Calculated properties

Calculations on ZrSi2CGe2 (space group No. 44) (biaxially strained by +3% in the (100) plane) with r²SCAN yield a lowest Γ-point phonon frequency excluding acoustic modes (imaginary reported as negative) of 60.15 cm-1.
Calculations on CsKPH (space group No. 156) with HSE06 yield a lowest Γ-point phonon frequency excluding acoustic modes (imaginary reported as negative) of 65.27 cm-1.
Calculations on monoclinic Cu2GeS3 with r²SCAN yield a lowest Γ-point phonon frequency excluding acoustic modes (imaginary reported as negative) of 67.63 cm-1.
With PET-OMat-S+D3(BJ) (machine-learned potential), we obtain for AuC4N3 (space group No. 46) a lowest Γ-point phonon frequency excluding acoustic modes (imaginary reported as negative) of -115.6 cm-1.